First-principles data

- AlGa4P2Sb3 [R3m]: PET-OMat-S (machine-learned potential) heat of formation -0.18 eV per atom